Simulation summary

| compound | space group | system | functional | remark | result |
|---|---|---|---|---|---|
| a-InGaZnO4 model prepared by cooling at 3 K/ps | - | In atom (bonded to 6 O; 3.63 Å from the defect) at an O vacancy holding two H (charge 0; as two H on metals; the missing O was bonded to 1 In, 1 Ga and 2 Zn; nearest metals Ga at 1.9 Å, Zn at 2.2 Å, In at 2.4 Å, Zn at 2.5 Å and Ga at 3.5 Å) | r2SCAN | not checked against measurements; a learned potential made the glass; with the core hole its sign may differ | initial-state In 1s binding-energy shift (relative to its element's mean in the defect-free film) -0.39 eV; initial-state In 1s binding-energy shift (relative to the same atom without the defect) 0.00 eV |
| the (431) twin boundary in β-Sn | - | - | r2SCAN | not checked against measurements; r2SCAN puts another bulk phase lower; a lower structure may exist; the work of separation may be too high | work of separation 0.88 J/m² |
| Nd-substituted anatase TiO2 with 2 Nd on the Ti sublattice and 1 vacancy on the O sublattice per 16 f.u. | - | lowest arrangement found, stress-free, space group P1, the ideal anatase cell's axes a ≤ b | r2SCAN+rVV10 | not checked against measurements | lattice constant a 3.782 Å; lattice constant b 3.811 Å; lattice constant c 10.200 Å; volume per formula unit 36.75 Å³; largest deviation of a cell angle from 90° 0.1 degrees |
| bare W(110) | - | ordered monolayer of the phosphonic acid C10H6F17O3P (R-PO(OH)2 → RPO3H* + ½ H2, R = 1H,1H,2H,2H-perfluorodecyl), 2.36 molecules per nm², 1 per cell | optB88-vdW on rev-vdW-DF2 geometries | not checked against measurements; noisy by about 0.05 eV | work function of the uncoated surface 5.06 eV |
| AlMe2Cl adsorbed on fluorinated bixbyite In2O3(111), with 3.4 bridging F per nm² | - | coverage 0.56 per nm², intact | RPBE-D3//r2SCAN+rVV10 | not checked against measurements; at best metastable, as a reacted form is lower in r2SCAN+rVV10 | adsorption energy (against half a free [AlMe2Cl]2 molecule) -1.24 eV |
| ordinary oxygen site in the vicinity of the interface of amorphous SiO2 on amorphous InGaZnO4, model #2 | - | 3.2 Å into the amorphous InGaZnO4 from interface 1, total charge +1, reaction: O-H → H on another O, sought towards the channel's middle | HISS | one path at one site in one model; not checked against measurements | forward barrier 0.46 eV; reverse barrier 1.18 eV; reaction energy (final less initial state) -0.71 eV |
| a free-standing (010) film of 5 cation layers cut from non-polar orthorhombic (Pbcn) ZrO2 | - | indexed on a 5.0 × 5.6 × 5.2 Å cell, bare | r2SCAN+rVV10 | the same calculation in HSE06 missed its lab check; the Pbcn crystal isn't quite a minimum; it may have no barrier to the lower form; only metastable; the k-mesh can miss a band edge | ionisation energy (from the bulk band edge, face with the higher vacuum level) 5.20 eV; ionisation energy (from the bulk band edge, face with the lower vacuum level) 5.17 eV |
| hexagonal Cd | P6_3/mmc | glide on (10-11) with slip vector 1/3[-12-10] | PBEsol on r2SCAN geometries | not checked against measurements | unstable stacking fault energy (also relaxed sideways) 312 mJ/m² |
| gas-phase reaction Ti(OMe)4(NHMe2) → Ti(OMe)4 + HNMe2 | - | - | a collision-limit estimate on r2SCAN-D4//PBE0-D3(BJ) | not checked against measurements; at the collision or kT/h limit | log10 of an upper bound on the high-pressure rate constant in s⁻¹ (300 °C) 13.1 |
| hexagonal InN | P6_3mc | Sn substituting for N at the I1 intrinsic stacking fault on (0001), charge -1 | r2SCAN | not checked against measurements | segregation energy (on the site nearest the fault plane, negative if bound, from the side of the polar fault on which the guest's energy is lower) -0.103 eV |
| TlMo6S8 | R-3 | r2SCAN structure | PBEsol + Boltzmann transport with a constant relaxation time | the same calculation in r2SCAN missed its lab check on Hall coefficients for a constant mean free path | ordinary weak-field Hall coefficient at 295 K (negative if electron-like) (field along a) -7.02 ×10⁻¹⁰ m³/C; ordinary weak-field Hall coefficient at 295 K (negative if electron-like) (field along c) -4.90 ×10⁻¹⁰ m³/C; ordinary weak-field Hall coefficient at 295 K (negative if electron-like) (averaged over directions) -6.31 ×10⁻¹⁰ m³/C |
| an isolated pair of neutral F and Na atoms | - | lowest electronic state found, relative to the separate atoms | scalar-relativistic MP2 | not checked against measurements | interaction energy (1.5 Å apart) -2.895 eV |
| non-crystalline In–Ga–Zn oxide with [In]:[Ga]:[Zn] = 4:1:1 | - | Zn atom (neighbours O at 1.86, 1.86 and 2.01 Å; nearest metal In at 3.02 Å; 2.51 Å from the defect) at an O vacancy (charge +2; the missing O was bonded to 3 In and 1 Zn; nearest metals In at 2.4 Å, In at 2.4 Å, In at 2.5 Å, Zn at 2.5 Å and Zn at 3.2 Å) | r2SCAN ΔSCF | not checked against measurements; a learned potential made the glass; without the cell's charged background, about 0.2 eV higher per unit of positive charge | core-level Zn 2p binding-energy shift (relative to its element's mean in the defect-free film) 0.37 eV |
| Si–N bond-breaking reaction between NH2O⁻ and a cluster mimicking silicon nitride (Si(NH2)2F-NHSiH3) under aqueous conditions | - | 3 further explicit waters, etchant at 1 mol/L, associative path | ωB97M-V/SMD//B3LYP-D4 | this method missed its lab check; the change with temperature is unreliable; probably overstates the barrier, as another protonated group would leave first; ωB97M-V's Si-N barriers are far below those from measured etch rates | Gibbs energy barrier at 80 °C (largest rise from the reactants or any minimum reached first, even off the path) 59.0 kJ/mol; log10 of the Eyring rate per bond in s⁻¹ (80 °C, 1 mol/L of etchant) 4.1 |
| SiCO glass without hydrogen (carbon content 9 at.%, represented by Si42C10O64) | - | one CH4 molecule, at one cell's bottleneck, in a ring of 10 Si, 1 C and 9 O atoms, centred 2.34 Å from the nearest atom of the undisturbed glass, closest contact H to O 2.04 Å | r2SCAN on r2SCAN+rVV10 geometries | not checked against measurements; the glass is a bond-switching model | barrier to permeation (highest point of the easiest path through the glass, relative to the free gas) 1.44 eV; barrier to diffusion (highest point of the easiest path through the glass, relative to the lowest site) 1.54 eV |
| an isolated pair of neutral Al and V atoms | - | lowest electronic state found, head-on collision, by centre-of-mass energy | scalar-relativistic ωB97M-V | not checked against measurements | distance of closest approach (at 1000 eV) 0.4301 Å; distance of closest approach (at 3000 eV) 0.2788 Å |
| hydroxylated alpha-Al2O3 (0001) surface with 15.3 bridging OH groups per square nanometre | - | reaction O-SiMe3* + AlMe3 → O-AlMe2* + SiMe4 (inhibitor's displacement; following O-H* + SiMe3(NMe2) → O-SiMe3* + HNMe2; the grafted Si is bonded to one O of the surface), 1.37 nm² cell | ωB97M-V//r2SCAN+rVV10 | not checked against measurements; other bonds change too | reaction energy (from the separated reactants to the separated products) -1.02 eV; reaction energy (from the separated reactants to the adsorbed products, before desorption) -1.55 eV; desorption energy of the gaseous product 0.52 eV |
| aqueous scission of the silicon–oxygen bond in Si(OH)3-OSi(OH)F2 (a molecular model for SiO2) by HF in the presence of H3O⁺ | - | 3 further explicit waters, etchant at 1 mol/L, its parts already together, an alternative to the lowest path found, associative path | ωB97M-V/C-PCM//B3LYP-D4 | this method missed its lab check | Gibbs energy barrier at 25 °C (largest rise from the reactants or any minimum reached first) 69.5 kJ/mol |
| W substituting for Se in an isolated 2H-WSe2 monolayer biaxially stretched by 2% | - | - | HSE06 | such sites, shapes and spins missed their lab check | net spin moment (charge +2) 0.0 μB; net spin moment (charge +1) 1 μB; net spin moment (charge 0) 0.0 μB; net spin moment (charge -1) 1 μB |
| amorphous Ta2O5 film surface with an areal OH density of 4.7/nm² | - | reaction [C6H5N]H* + Hf(NMe2)4 → [C6H5N]Hf(NMe2)3* + HNMe2 (Hf(NMe2)4 = tetrakis(dimethylamido)hafnium) at a full inhibitor layer of aniline (bound by aniline + OH* → C6H6N* + H2O; 3.9 per nm²), 1.27 nm² cell, gas at 10 Pa | transition-state theory on rev-vdW-DF2//r2SCAN+rVV10 | not checked against measurements; from a constrained structure, not a true saddle; one patch of a glass that a learned potential made; the slab has a lower form; with estimated vibrations | Arrhenius activation energy of the reaction from the adsorbed state (250 °C) 1.80 eV; log10 of the rate constant of the reaction from the adsorbed state in s⁻¹ (250 °C) -8.8; log10 of the reaction probability per collision (250 °C) -22.7 |
| Nb(110) whose terrace holds 0.8 Br atoms per nm² | - | etch step *NbBr + *Br → NbBr2(g) (the Nb is an adatom, and takes Br from the terrace), 1.23 nm² cell | RPBE//r2SCAN+rVV10 | not checked against measurements; its electronic state is in doubt | activation barrier 0.29 eV |
| the gas-phase reaction Al(Me-amd)Cl2 → Al(CH3NC(CH3)NCH2)Cl2 + H | - | Me-amd: N,N'-dimethylacetamidinate | ωB97M-V//PBE0-D3(BJ) | not checked against measurements | reaction enthalpy at 298 K 371.4 kJ/mol |
| reaction Mo(CH2CHCH2)Cp(CO)2* + O* → Mo(CH2CHCH2)(CO)2* + cyclo[CH(O)CHCHCHCH]* on Mo(110) | - | - | r2SCAN+rVV10//rev-vdW-DF2 | the same calculation in rev-vdW-DF2 missed its lab check; the saddle is only one stage's, and another may be higher; DFT didn't follow the whole path | activation barrier from the separately adsorbed reactants 3.66 eV |
| the gas-phase reaction Mo(NtBu)2(NMe2)2 + H2O → Mo(NtBu)2(NMe2)(OH) + HNMe2 | - | - | ωB97M(2)//PBE0-D3(BJ) | not checked against measurements; the barrier from the reactants' complex may be much higher | activation enthalpy at 298 K (one step, from separated reactants) 6.6 kJ/mol |